Relaxed structures from a DFT study of interstitial C at the Si core of the basal 90° Shockley partial in SiC (P63mc)

They can include metastable forms and reference structures, such as a clean host or a free molecule. Learned potentials proposed many of the starting structures, and made any amorphous part.

The defect in the dipole's cell (C449Si448, charge -2), relaxed in r2SCAN:
897
Lattice="19.5304 -20.1947 -1.4829 17.7455 20.1947 1.5496 0 0 12.3107" pbc="T T T"
C 7.013 -2.98 -0.082
Si 5.335 -2.254 -0.095
C 19.115 -17.969 0.006
Si 20.906 -17.345 -0.009
C 15.698 -15.421 0.025
C 20.989 -15.45 0.007
Si 17.466 -14.801 0.02
Si 22.778 -14.825 0.006
C 17.503 -12.906 0.028
C 22.817 -12.92 0.025
Si 15.738 -12.276 0.033
Si 21.043 -12.284 0.027
Si 26.39 -12.31 0.043
C 10.429 -10.413 0.03
C 15.737 -10.395 0.041
C 21.053 -10.389 0.038
C 26.4 -10.395 0.046
Si 13.963 -9.781 0.041
Si 19.273 -9.759 0.042
Si 24.621 -9.742 0.042
C 8.648 -7.952 0.006
C 24.617 -7.828 0.047
Si 10.421 -7.36 0.039
Si 26.403 -7.167 0.048
C 26.387 -5.252 0.05
C 31.82 -5.32 0.044
Si 6.935 -4.854 -0.031
C 33.755 -2.818 0.034
Si 26.222 -2.055 0.048
Si 31.986 -2.145 0.04
C 25.84 -0.219 0.032
C 13.941 -7.9 0.052
C 19.25 -7.863 0.052
C 29.976 -7.826 0.052
Si 15.697 -7.26 0.057
Si 21.024 -7.227 0.051
C 10.412 -5.509 0.06
C 15.644 -5.375 0.074
C 20.967 -5.338 0.058
Si 12.139 -4.821 0.079
Si 17.393 -4.727 0.07
Si 22.74 -4.687 0.054
Si 28.187 -4.56 0.052
C 12.083 -2.935 0.122
C 17.274 -2.835 0.082
C 22.615 -2.797 0.057
C 28.18 -2.597 0.062
Si 15.481 -2.219 0.103
Si 20.794 -2.185 0.065
C 15.249 -0.334 0.127
C 20.564 -0.303 0.067
C 32.318 -0.267 0.059
Si 18.766 0.322 0.082
Si 10.32 -2.409 0.152
Si 13.426 0.278 0.183
Si 28.844 0.546 0.167
C 9.897 -0.576 0.449
C 8.309 -0.56 1.103
Si 7.891 -2.393 1.443
C 2.935 -0.318 1.437
Si 4.76 0.293 1.38
C 4.941 2.184 1.442
Si 6.778 2.768 1.443
Si 18.25 -17.333 1.549
C 23.66 -15.47 1.541
Si 7.767 -7.353 1.539
C 7.78 -5.496 1.523
C 4.441 -2.876 1.457
Si 2.715 -2.214 1.468
C 6.821 4.677 1.496
C 12.207 9.777 1.549
Si 10.43 10.443 1.542
C 15.802 12.308 1.537
C 21.1 12.284 1.536
Si 17.585 12.932 1.534
Si 22.871 12.886 1.536
Si 12.244 12.978 1.535
C 17.648 14.823 1.519
C 22.91 14.763 1.516
Si 14.104 15.485 1.524
Si 19.436 15.452 1.511
C 19.561 17.349 1.486
Si 17.815 17.995 1.497
C 18.334 -15.44 1.556
Si 14.833 -14.779 1.564
Si 20.112 -14.811 1.55
C 14.859 -12.892 1.57
C 20.154 -12.912 1.564
C 25.49 -12.944 1.576
Si 13.091 -12.274 1.572
Si 18.384 -12.283 1.569
Si 23.714 -12.292 1.568
C 13.089 -10.405 1.578
C 18.39 -10.393 1.579
C 23.727 -10.388 1.578
Si 11.313 -9.81 1.573
Si 16.614 -9.765 1.583
Si 21.944 -9.751 1.579
Si 27.293 -9.741 1.587
C 11.302 -7.946 1.579
C 16.588 -7.875 1.594
C 21.929 -7.849 1.588
C 27.299 -7.817 1.587
Si 13.054 -7.301 1.593
Si 18.353 -7.242 1.594
Si 23.71 -7.202 1.587
Si 29.084 -7.165 1.589
C 13.019 -5.425 1.614
C 18.294 -5.355 1.605
C 23.666 -5.307 1.591
C 29.101 -5.238 1.586
Si 9.543 -4.92 1.601
Si 14.752 -4.753 1.617
Si 20.055 -4.711 1.6
Si 30.933 -4.657 1.584
Si 25.451 -4.633 1.589
C 14.65 -2.86 1.642
C 19.929 -2.82 1.605
C 31.023 -2.765 1.58
C 25.351 -2.74 1.589
Si 18.125 -2.201 1.619
Si 34.681 -2.186 1.57
Si 23.493 -2.148 1.592
Si 29.233 -2.03 1.587
C 17.911 -0.316 1.626
C 23.208 -0.276 1.586
C 34.916 -0.293 1.574
C 29.745 -0.2 1.601
Si 21.418 0.338 1.599
Si 36.7 0.332 1.552
Si 31.473 0.379 1.587
Si 26.728 0.522 1.584
C 10.508 2.084 1.644
C 15.933 2.202 1.627
C 21.24 2.231 1.593
C 31.607 2.279 1.581
C 26.436 2.391 1.581
Si 12.302 2.769 1.637
Si 17.698 2.837 1.608
Si 22.984 2.871 1.581
Si 33.37 2.882 1.572
Si 28.166 3.028 1.58
C 12.236 4.672 1.595
C 17.611 4.726 1.588
C 22.916 4.762 1.575
C 28.178 4.884 1.58
Si 8.627 5.289 1.558
Si 14.02 5.332 1.59
Si 19.379 5.364 1.58
Si 24.661 5.432 1.569
Si 29.949 5.451 1.579
C 8.637 7.219 1.552
C 13.991 7.239 1.57
C 19.338 7.258 1.568
C 24.639 7.306 1.568
C 29.955 7.325 1.582
Si 12.204 7.866 1.564
Si 17.559 7.879 1.567
Si 22.868 7.893 1.566
Si 28.179 7.921 1.578
C 17.551 9.771 1.553
C 22.855 9.768 1.557
Si 15.777 10.408 1.55
Si 21.089 10.396 1.552
Si 26.397 10.378 1.566
C 9.558 -3.089 1.663
Si 12.867 -2.261 1.669
Si 16.103 0.308 1.654
C 12.575 -0.378 1.75
Si 10.705 0.185 1.886
Si 7.492 0.207 2.752
C 5.622 -0.36 2.889
Si 6.936 -4.854 3.047
C 7.013 -2.981 2.996
Si 5.335 -2.254 2.983
Si 2.077 0.321 2.99
Si 28.832 0.524 3.025
C 7.686 2.105 2.971
C 2.246 2.213 3.008
Si 4.057 2.827 2.991
Si 5.931 5.334 3.037
Si 22.071 15.421 3.047
C 16.909 17.36 3.043
C 19.108 -17.97 3.086
Si 20.902 -17.346 3.07
C 20.987 -15.451 3.086
C 15.691 -15.425 3.101
Si 17.462 -14.804 3.097
Si 22.777 -14.826 3.084
C 17.501 -12.908 3.106
C 22.817 -12.92 3.103
Si 15.735 -12.279 3.111
Si 21.043 -12.285 3.105
Si 26.39 -12.311 3.121
C 10.428 -10.418 3.11
C 15.737 -10.397 3.119
C 21.053 -10.39 3.116
C 26.4 -10.396 3.123
Si 13.962 -9.782 3.12
Si 19.273 -9.759 3.119
Si 24.621 -9.743 3.119
C 8.648 -7.953 3.084
C 13.941 -7.901 3.131
C 19.251 -7.862 3.13
C 24.617 -7.829 3.124
C 29.978 -7.833 3.127
Si 10.421 -7.36 3.117
Si 15.696 -7.26 3.135
Si 21.024 -7.227 3.128
Si 26.403 -7.169 3.126
C 10.412 -5.51 3.138
C 20.968 -5.337 3.136
C 26.387 -5.254 3.126
C 31.822 -5.324 3.121
Si 17.393 -4.727 3.147
Si 22.74 -4.686 3.131
Si 28.187 -4.567 3.123
C 22.616 -2.796 3.131
C 33.753 -2.817 3.111
C 28.18 -2.602 3.116
Si 20.794 -2.184 3.141
Si 26.22 -2.056 3.13
Si 31.982 -2.15 3.12
C 20.562 -0.302 3.139
C 32.291 -0.268 3.129
C 25.813 -0.214 3.117
Si 34.061 0.344 3.114
Si 24.036 0.365 3.124
C 18.598 2.216 3.147
C 34.22 2.24 3.109
C 23.851 2.263 3.12
C 29.011 2.404 3.112
Si 9.544 2.693 3.136
Si 20.354 2.85 3.133
Si 30.765 2.937 3.115
Si 25.556 2.976 3.101
C 9.528 4.626 3.115
C 14.933 4.71 3.133
C 20.272 4.739 3.12
C 25.536 4.845 3.105
C 30.816 4.819 3.115
Si 11.32 5.298 3.125
Si 16.709 5.353 3.124
Si 22.031 5.38 3.114
Si 27.293 5.475 3.11
C 11.311 7.22 3.105
C 16.671 7.252 3.108
C 21.994 7.269 3.106
C 27.291 7.337 3.115
Si 9.531 7.868 3.091
Si 14.885 7.873 3.106
Si 20.22 7.882 3.105
Si 25.516 7.911 3.109
C 9.538 9.787 3.08
C 14.883 9.771 3.092
C 20.207 9.768 3.093
C 25.509 9.775 3.104
Si 13.106 10.417 3.087
Si 18.438 10.403 3.09
Si 23.737 10.385 3.095
C 13.13 12.325 3.075
C 18.458 12.299 3.076
C 23.739 12.259 3.08
Si 14.921 12.945 3.074
Si 20.234 12.918 3.072
C 14.983 14.837 3.064
C 20.291 14.807 3.054
Si 16.782 15.465 3.057
C 15.644 -5.375 3.152
Si 12.139 -4.821 3.157
C 12.083 -2.935 3.2
C 17.274 -2.835 3.16
Si 10.32 -2.409 3.23
Si 15.481 -2.219 3.18
C 15.25 -0.334 3.204
Si 18.765 0.322 3.157
C 13.242 2.17 3.186
Si 15.017 2.818 3.163
Si 13.426 0.278 3.26
C 9.897 -0.576 3.527
C 8.31 -0.56 4.18
C 4.441 -2.876 4.535
Si 7.891 -2.393 4.521
Si 2.716 -2.214 4.546
C 2.938 -0.318 4.516
Si 4.761 0.293 4.458
C 4.941 2.184 4.52
Si 6.779 2.768 4.521
Si 18.239 -17.336 4.627
C 23.659 -15.471 4.618
C 18.33 -15.441 4.633
Si 14.826 -14.784 4.641
Si 20.109 -14.813 4.628
C 14.856 -12.896 4.647
C 20.153 -12.913 4.641
Si 18.383 -12.283 4.646
Si 23.714 -12.292 4.646
Si 7.768 -7.354 4.617
C 7.78 -5.497 4.6
C 29.676 -0.228 4.57
Si 36.685 0.332 4.635
Si 31.423 0.374 4.649
C 31.593 2.269 4.649
C 26.388 2.442 4.643
Si 33.358 2.876 4.647
Si 28.142 3.041 4.624
C 6.822 4.677 4.574
C 28.17 4.888 4.643
Si 8.627 5.289 4.636
C 8.637 7.219 4.63
C 13.992 7.238 4.648
C 19.338 7.258 4.645
C 24.641 7.301 4.65
Si 12.205 7.865 4.642
Si 17.559 7.879 4.645
Si 22.87 7.891 4.645
C 12.208 9.775 4.627
C 17.551 9.77 4.631
C 22.856 9.766 4.635
Si 10.431 10.439 4.618
Si 15.777 10.408 4.629
Si 21.089 10.395 4.63
Si 26.397 10.376 4.644
C 15.802 12.308 4.616
C 21.1 12.283 4.614
Si 17.584 12.932 4.613
Si 22.872 12.885 4.615
Si 12.245 12.974 4.613
C 17.648 14.823 4.599
C 22.91 14.763 4.594
Si 14.104 15.484 4.602
Si 19.436 15.452 4.59
C 19.561 17.349 4.565
Si 17.815 17.995 4.579
C 18.018 19.892 4.573
C 25.49 -12.945 4.653
Si 13.089 -12.28 4.65
C 13.088 -10.409 4.656
C 18.39 -10.393 4.656
C 23.726 -10.388 4.655
Si 11.313 -9.812 4.651
Si 16.614 -9.766 4.66
Si 21.944 -9.751 4.657
Si 27.292 -9.743 4.664
C 11.302 -7.947 4.657
C 16.588 -7.875 4.671
C 21.928 -7.849 4.665
C 27.298 -7.821 4.664
Si 13.054 -7.301 4.671
Si 18.353 -7.242 4.671
Si 23.709 -7.203 4.664
Si 29.085 -7.171 4.663
C 13.019 -5.426 4.692
C 18.294 -5.354 4.683
C 23.665 -5.308 4.668
C 29.102 -5.256 4.654
Si 9.543 -4.92 4.679
Si 14.752 -4.753 4.695
Si 20.055 -4.71 4.677
Si 30.931 -4.665 4.66
Si 25.451 -4.635 4.666
C 9.558 -3.089 4.741
C 14.65 -2.86 4.719
C 19.93 -2.819 4.682
C 31.013 -2.773 4.653
C 25.346 -2.743 4.665
Si 12.867 -2.261 4.747
Si 18.125 -2.2 4.696
Si 34.669 -2.185 4.652
Si 23.489 -2.147 4.668
Si 29.216 -2.069 4.652
C 17.911 -0.315 4.703
C 23.184 -0.274 4.664
C 34.887 -0.291 4.66
Si 16.103 0.308 4.731
Si 21.404 0.338 4.676
Si 26.557 0.578 4.658
C 10.509 2.084 4.722
C 15.933 2.202 4.705
C 21.237 2.232 4.672
Si 12.303 2.769 4.714
Si 17.698 2.837 4.686
Si 22.982 2.875 4.661
C 12.236 4.672 4.673
C 17.612 4.726 4.665
C 22.916 4.764 4.654
Si 14.02 5.332 4.667
Si 19.379 5.364 4.658
Si 24.665 5.426 4.653
Si 29.944 5.447 4.652
C 29.954 7.321 4.658
Si 28.178 7.914 4.658
C 12.575 -0.378 4.828
Si 10.705 0.185 4.964
Si 7.493 0.207 5.83
Si 28.602 0.599 5.773
C 5.624 -0.36 5.966
C 7.686 2.105 6.049
Si 20.9 -17.346 6.146
Si 6.936 -4.855 6.125
C 7.014 -2.981 6.073
Si 5.335 -2.254 6.061
Si 2.075 0.32 6.066
C 2.245 2.213 6.085
C 28.989 2.392 6.141
Si 4.056 2.827 6.069
Si 5.931 5.334 6.115
C 14.979 14.84 6.144
C 20.291 14.807 6.132
Si 22.071 15.421 6.125
Si 16.778 15.466 6.136
C 16.901 17.363 6.122
C 19.106 -17.97 6.16
C 20.986 -15.451 6.162
C 15.69 -15.421 6.179
Si 17.46 -14.802 6.174
Si 22.777 -14.826 6.161
C 17.501 -12.907 6.183
C 22.817 -12.921 6.18
Si 15.735 -12.28 6.187
Si 21.043 -12.285 6.182
Si 26.39 -12.311 6.199
C 10.429 -10.42 6.187
C 15.737 -10.398 6.196
C 21.053 -10.39 6.193
C 26.4 -10.396 6.201
Si 13.963 -9.783 6.197
Si 19.273 -9.759 6.197
Si 24.62 -9.744 6.197
C 8.649 -7.955 6.161
C 13.941 -7.902 6.208
C 19.251 -7.862 6.207
C 24.615 -7.831 6.202
C 29.974 -7.828 6.208
Si 10.421 -7.361 6.194
Si 15.697 -7.26 6.212
Si 21.024 -7.227 6.206
Si 26.401 -7.172 6.203
C 10.412 -5.51 6.216
C 15.644 -5.375 6.229
C 20.968 -5.337 6.213
C 26.385 -5.262 6.201
C 31.814 -5.325 6.201
Si 12.139 -4.821 6.234
Si 17.393 -4.727 6.225
Si 22.741 -4.686 6.208
Si 28.19 -4.582 6.189
C 17.275 -2.834 6.237
C 22.616 -2.795 6.21
C 33.733 -2.807 6.189
C 28.174 -2.657 6.17
Si 20.793 -2.183 6.219
Si 31.942 -2.151 6.212
Si 26.239 -2.054 6.197
C 20.556 -0.301 6.22
C 32.202 -0.257 6.221
C 25.761 -0.204 6.191
Si 18.761 0.322 6.237
Si 34.012 0.346 6.198
Si 24.006 0.372 6.203
C 18.597 2.216 6.225
C 34.202 2.239 6.188
C 23.844 2.267 6.204
Si 9.544 2.693 6.214
Si 15.017 2.818 6.241
Si 20.353 2.85 6.212
Si 30.749 2.926 6.178
Si 25.558 2.965 6.203
C 9.528 4.626 6.193
C 14.934 4.71 6.211
C 20.272 4.739 6.198
C 25.539 4.834 6.198
C 30.807 4.809 6.189
Si 11.32 5.298 6.203
Si 16.709 5.353 6.202
Si 22.031 5.379 6.194
Si 27.302 5.448 6.199
C 11.311 7.219 6.183
C 16.671 7.251 6.186
C 21.994 7.268 6.185
C 27.295 7.319 6.198
Si 9.531 7.868 6.169
Si 14.885 7.873 6.184
Si 20.22 7.882 6.183
Si 25.521 7.904 6.19
C 9.538 9.787 6.158
C 14.883 9.771 6.17
C 20.207 9.767 6.171
C 25.512 9.77 6.183
Si 13.105 10.417 6.165
Si 18.438 10.403 6.168
Si 23.739 10.382 6.173
C 13.129 12.325 6.154
C 18.459 12.299 6.154
C 23.74 12.257 6.157
Si 14.919 12.946 6.154
Si 20.234 12.918 6.15
C 12.083 -2.935 6.277
Si 10.321 -2.409 6.308
Si 15.481 -2.219 6.258
C 15.25 -0.334 6.282
Si 13.426 0.278 6.338
C 13.242 2.17 6.264
C 9.897 -0.576 6.604
C 8.31 -0.56 7.258
C 28.25 -0.121 7.384
Si 4.761 0.292 7.535
C 4.441 -2.876 7.612
Si 7.892 -2.393 7.598
Si 2.716 -2.214 7.623
C 2.938 -0.319 7.592
C 4.941 2.184 7.598
Si 6.779 2.768 7.598
C 19.559 17.349 7.643
C 18.015 19.891 7.647
Si 18.241 -17.335 7.701
C 23.659 -15.471 7.695
C 18.331 -15.44 7.71
Si 14.83 -14.782 7.721
Si 20.11 -14.812 7.705
C 14.858 -12.895 7.726
C 20.153 -12.912 7.719
C 25.49 -12.945 7.731
Si 13.089 -12.28 7.726
Si 18.384 -12.283 7.723
Si 23.714 -12.292 7.723
C 13.088 -10.409 7.732
C 18.39 -10.393 7.734
C 23.726 -10.389 7.733
Si 11.313 -9.812 7.727
Si 16.614 -9.766 7.737
Si 21.944 -9.751 7.734
Si 27.292 -9.742 7.742
C 11.302 -7.947 7.734
C 16.589 -7.875 7.749
C 21.929 -7.849 7.743
C 27.296 -7.82 7.742
Si 7.768 -7.354 7.694
Si 13.054 -7.301 7.748
Si 18.353 -7.241 7.749
Si 23.71 -7.202 7.742
Si 29.08 -7.161 7.746
C 7.781 -5.497 7.678
C 23.667 -5.307 7.745
C 29.091 -5.24 7.743
Si 25.454 -4.635 7.74
Si 30.918 -4.642 7.736
C 30.977 -2.762 7.729
C 25.354 -2.739 7.739
Si 34.663 -2.185 7.725
Si 23.489 -2.147 7.746
C 23.179 -0.275 7.747
C 34.881 -0.291 7.723
Si 36.68 0.332 7.704
Si 26.577 0.468 7.734
C 31.574 2.297 7.731
C 26.413 2.353 7.734
Si 22.98 2.876 7.744
Si 28.162 2.936 7.732
Si 33.348 2.883 7.726
C 6.822 4.677 7.652
C 17.612 4.726 7.743
C 22.916 4.763 7.735
C 28.179 4.823 7.732
Si 8.627 5.289 7.714
Si 14.02 5.332 7.745
Si 19.379 5.364 7.736
Si 24.665 5.425 7.735
Si 29.941 5.427 7.734
C 8.637 7.22 7.707
C 13.991 7.239 7.725
C 19.338 7.258 7.723
C 24.64 7.3 7.729
C 29.952 7.308 7.737
Si 12.204 7.866 7.72
Si 17.559 7.879 7.722
Si 22.869 7.891 7.723
Si 28.18 7.911 7.735
C 12.207 9.776 7.705
C 17.55 9.77 7.709
C 22.856 9.765 7.713
Si 10.43 10.442 7.698
Si 15.776 10.408 7.706
Si 21.09 10.395 7.707
Si 26.398 10.374 7.721
C 15.801 12.309 7.694
C 21.101 12.283 7.692
Si 17.584 12.933 7.69
Si 22.872 12.884 7.692
Si 12.242 12.977 7.692
C 17.647 14.824 7.676
C 22.91 14.762 7.672
Si 14.093 15.491 7.681
Si 19.435 15.452 7.668
Si 17.812 17.995 7.656
C 13.019 -5.426 7.769
C 18.294 -5.354 7.76
Si 9.543 -4.92 7.756
Si 14.752 -4.753 7.772
Si 20.056 -4.71 7.755
C 9.559 -3.089 7.819
C 14.65 -2.86 7.797
C 19.93 -2.819 7.761
Si 12.868 -2.261 7.825
Si 18.125 -2.2 7.775
Si 29.082 -1.969 7.766
C 17.91 -0.315 7.782
Si 16.103 0.308 7.81
Si 21.4 0.337 7.758
Si 31.345 0.415 7.77
C 10.509 2.084 7.799
C 15.933 2.202 7.783
C 21.236 2.231 7.752
Si 12.303 2.769 7.792
Si 17.698 2.837 7.764
C 12.236 4.672 7.75
C 12.575 -0.378 7.905
Si 10.705 0.185 8.041
C 29.621 -0.21 8.103
Si 7.493 0.207 8.908
C 5.623 -0.36 9.043
Si 5.335 -2.254 9.138
Si 2.076 0.321 9.14
C 7.686 2.105 9.127
Si 4.056 2.827 9.146
C 19.11 -17.969 9.235
Si 20.903 -17.345 9.222
C 20.988 -15.45 9.239
Si 22.778 -14.825 9.239
C 8.648 -7.953 9.239
Si 6.936 -4.855 9.202
C 7.014 -2.981 9.151
C 2.245 2.213 9.16
Si 5.931 5.334 9.192
Si 9.531 7.869 9.247
C 9.537 9.788 9.236
C 14.882 9.771 9.247
C 20.207 9.767 9.248
Si 13.105 10.419 9.243
Si 18.438 10.403 9.245
C 13.128 12.326 9.232
C 18.459 12.299 9.231
C 23.74 12.257 9.235
Si 14.918 12.948 9.23
Si 20.235 12.918 9.227
C 14.977 14.842 9.22
C 20.292 14.807 9.209
Si 22.071 15.421 9.202
Si 16.776 15.467 9.213
C 16.897 17.364 9.198
C 15.695 -15.422 9.258
Si 17.464 -14.802 9.252
C 17.502 -12.906 9.261
C 22.817 -12.92 9.258
Si 15.737 -12.278 9.265
Si 21.043 -12.285 9.259
Si 26.39 -12.31 9.277
C 10.429 -10.419 9.263
C 15.737 -10.396 9.273
C 21.053 -10.39 9.271
C 26.4 -10.396 9.279
Si 13.963 -9.782 9.273
Si 19.273 -9.758 9.274
Si 24.62 -9.743 9.274
C 13.941 -7.901 9.285
C 19.251 -7.862 9.285
C 24.616 -7.83 9.28
C 29.974 -7.826 9.286
Si 10.421 -7.36 9.271
Si 15.697 -7.26 9.29
Si 21.024 -7.227 9.284
Si 26.401 -7.169 9.28
C 10.412 -5.509 9.293
C 15.644 -5.375 9.307
C 20.968 -5.337 9.291
C 26.383 -5.257 9.282
C 31.813 -5.318 9.277
Si 12.139 -4.821 9.312
Si 17.393 -4.727 9.303
Si 22.741 -4.686 9.286
Si 28.18 -4.559 9.287
C 17.275 -2.835 9.315
C 22.618 -2.796 9.289
C 33.733 -2.808 9.266
C 28.143 -2.607 9.318
Si 15.481 -2.219 9.336
Si 20.794 -2.184 9.298
Si 26.217 -2.065 9.287
Si 31.943 -2.143 9.255
C 20.558 -0.302 9.302
C 32.234 -0.256 9.28
C 25.785 -0.22 9.272
Si 18.763 0.322 9.316
Si 34.026 0.345 9.262
Si 24.022 0.367 9.283
C 13.242 2.17 9.342
C 18.597 2.216 9.304
C 34.205 2.241 9.261
C 23.855 2.263 9.281
C 29 2.384 9.308
Si 9.544 2.693 9.291
Si 15.017 2.818 9.319
Si 20.353 2.85 9.291
Si 30.758 2.933 9.284
Si 25.575 2.951 9.273
C 9.528 4.626 9.27
C 14.933 4.71 9.288
C 20.271 4.739 9.277
C 25.544 4.824 9.271
C 30.811 4.814 9.278
Si 11.32 5.298 9.281
Si 16.709 5.353 9.28
Si 22.031 5.379 9.273
Si 27.305 5.443 9.268
C 11.311 7.22 9.261
C 16.67 7.252 9.263
C 21.993 7.268 9.263
C 27.296 7.315 9.27
Si 14.885 7.873 9.262
Si 20.22 7.882 9.26
Si 25.522 7.903 9.266
C 25.512 9.769 9.26
Si 23.74 10.381 9.25
C 12.083 -2.935 9.355
Si 10.321 -2.409 9.385
C 15.25 -0.334 9.36
Si 13.426 0.278 9.416
Si 28.866 0.536 9.597
C 9.897 -0.576 9.682
C 8.31 -0.56 10.336
Si 4.761 0.293 10.612
C 4.441 -2.876 10.689
Si 7.891 -2.393 10.676
Si 2.716 -2.214 10.7
C 2.937 -0.318 10.668
C 4.941 2.184 10.675
Si 6.778 2.768 10.676
C 6.822 4.677 10.729
C 22.91 14.763 10.749
Si 19.435 15.452 10.744
C 19.559 17.349 10.719
Si 17.812 17.995 10.73
C 18.016 19.891 10.717
Si 18.252 -17.332 10.781
C 23.66 -15.47 10.773
C 18.336 -15.438 10.788
Si 14.836 -14.776 10.799
Si 20.113 -14.811 10.783
C 14.861 -12.89 10.804
C 20.155 -12.911 10.796
C 25.49 -12.944 10.809
Si 13.092 -12.274 10.805
Si 18.385 -12.282 10.801
Si 23.714 -12.292 10.801
C 13.089 -10.405 10.81
C 18.39 -10.393 10.812
C 23.726 -10.388 10.811
Si 11.313 -9.81 10.804
Si 16.614 -9.765 10.815
Si 21.943 -9.751 10.812
Si 27.292 -9.741 10.82
C 11.302 -7.946 10.811
C 16.588 -7.875 10.826
C 21.928 -7.849 10.821
C 27.297 -7.817 10.82
Si 7.767 -7.353 10.771
Si 13.054 -7.3 10.825
Si 18.353 -7.242 10.826
Si 23.709 -7.203 10.82
Si 29.082 -7.161 10.823
C 7.78 -5.496 10.755
C 13.019 -5.425 10.847
C 18.294 -5.354 10.838
C 23.664 -5.309 10.825
C 29.096 -5.236 10.823
Si 9.543 -4.92 10.834
Si 14.753 -4.753 10.85
Si 20.056 -4.711 10.833
Si 30.928 -4.654 10.815
Si 25.448 -4.636 10.821
C 19.931 -2.82 10.838
C 31.011 -2.761 10.815
C 25.342 -2.746 10.825
Si 34.671 -2.184 10.798
Si 23.489 -2.149 10.829
Si 29.22 -2.033 10.85
C 23.197 -0.276 10.825
C 34.899 -0.291 10.792
Si 21.412 0.337 10.836
Si 36.69 0.332 10.777
Si 26.674 0.524 10.765
C 21.242 2.231 10.829
C 31.6 2.276 10.821
C 26.43 2.39 10.816
Si 17.698 2.837 10.842
Si 22.988 2.872 10.821
Si 33.364 2.88 10.807
Si 28.163 3.023 10.836
C 12.236 4.672 10.828
C 17.611 4.726 10.821
C 22.918 4.761 10.812
C 28.179 4.876 10.819
Si 8.627 5.289 10.792
Si 14.02 5.332 10.823
Si 19.378 5.364 10.814
Si 24.668 5.421 10.809
Si 29.949 5.447 10.816
C 8.637 7.22 10.785
C 13.991 7.239 10.803
C 19.337 7.258 10.801
C 24.642 7.298 10.804
C 29.955 7.321 10.816
Si 12.204 7.867 10.797
Si 17.558 7.88 10.8
Si 22.87 7.89 10.8
Si 28.179 7.913 10.81
C 12.207 9.777 10.783
C 17.55 9.771 10.786
C 22.856 9.765 10.79
Si 10.43 10.443 10.775
Si 15.776 10.409 10.783
Si 21.09 10.395 10.785
Si 26.398 10.376 10.798
C 15.801 12.309 10.77
C 21.101 12.283 10.769
Si 17.584 12.932 10.767
Si 22.872 12.885 10.769
Si 12.241 12.981 10.768
C 17.647 14.824 10.752
Si 14.094 15.492 10.756
C 9.558 -3.089 10.896
C 14.65 -2.86 10.875
Si 12.867 -2.261 10.902
Si 18.126 -2.201 10.852
C 17.91 -0.316 10.861
Si 16.103 0.308 10.888
Si 31.455 0.377 10.862
C 10.508 2.084 10.877
C 15.933 2.202 10.861
Si 12.302 2.769 10.87
C 12.575 -0.378 10.983
C 29.719 -0.205 11.015
Si 10.705 0.185 11.119
Si 7.492 0.207 11.985
C 5.622 -0.36 12.121
Si 2.077 0.321 12.219
C 7.686 2.105 12.204
C 2.246 2.214 12.238
Si 4.057 2.827 12.223
Si 34.076 0.345 12.346
C 34.223 2.241 12.342
C 9.528 4.626 12.348
C 25.544 4.828 12.349
Si 5.931 5.335 12.27
Si 22.03 5.379 12.348
C 11.311 7.22 12.338
C 16.67 7.252 12.341
C 21.993 7.268 12.339
C 27.292 7.331 12.35
Si 9.531 7.869 12.324
Si 14.885 7.874 12.339
Si 20.22 7.882 12.337
Si 25.518 7.91 12.342
C 9.537 9.789 12.314
C 14.883 9.771 12.324
C 20.207 9.767 12.326
C 25.51 9.774 12.337
Si 13.105 10.419 12.32
Si 18.438 10.404 12.322
Si 23.738 10.384 12.328
C 13.129 12.327 12.308
C 18.459 12.299 12.308
C 23.739 12.259 12.313
Si 14.92 12.947 12.306
Si 20.234 12.918 12.305
C 14.98 14.84 12.295
C 20.292 14.807 12.286
Si 22.071 15.421 12.28
Si 16.779 15.466 12.289
C 16.903 17.362 12.274
Si 24.058 0.359 12.355
C 13.242 2.17 12.419
C 18.598 2.216 12.38
C 23.862 2.257 12.357
C 29.025 2.42 12.368
Si 9.544 2.693 12.369
Si 15.017 2.818 12.397
Si 20.354 2.85 12.366
Si 30.773 2.944 12.357
Si 25.577 2.951 12.355
C 14.933 4.71 12.366
C 20.271 4.738 12.353
C 30.822 4.825 12.353
Si 11.32 5.298 12.358
Si 16.709 5.353 12.358
Si 27.298 5.466 12.352
C 18.018 19.892 13.796
